First-principles data

- TiAg (P4/mmm): DFT-PBEsol Debye temperature (elastic) 297.3 K